{"formula": "NaSi6N4", "sg": "Cc, no. 9", "xc": "hybrid DFT (HSE06)", "theoretical bandgap [eV]": 1.5}
{"formula": "Mg15GaTe16", "sg": "C2/m, no. 12", "xc": "DFT (r2SCAN)", "rigidity modulus [GPa]": 12, "E-modulus [GPa]": 32}
{"formula": "Hf15Ge16(110) surface", "sg": "Cm, no. 8", "xc": "the study of adsorption in HSE06+D4 (starting from r²SCAN's structures)", "remark": "on one of two sides that nearly tie", "adsorption energy of hydrogen from HSE06 with the D4 dispersion correction [eV]": -0.34, "HSE06+D4 adsorption energy difference (H minus N) [eV]": 0.77}
{"formula": "Hg3Ga2S6", "sg": "P2_1, no. 4", "xc": "DFT (r2SCAN)", "mass density [g/cm^3]": 5.92, "formation energy ΔEcp relative to the most competing phases [meV per atom]": 25, "E_coh [eV atom⁻¹]": 2.73}
{"formula": "Pr3Sm2Ge3", "sg": "P4/m", "case": "(101) surface", "xc": "DFT (r2SCAN)", "surface energy per unit area [J/m²]": 0.9}
{"formula": "Lu3Al5O12", "sg": "Ia-3d", "xc": "DFT (r2SCAN)", "surface energy of the most stable (001) termination [J/m²]": 1.64}
{"formula": "Ti11IrO24", "sg": "C2, no. 5", "xc": "r²SCAN+U", "average volume per atom [Å³ per atom]": 12}
{"formula": "cubic La2O3", "sg": "Ia-3", "case": "(111) surface", "xc": "DFT (r2SCAN)", "surface energy per unit area [J/m²]": 0.8}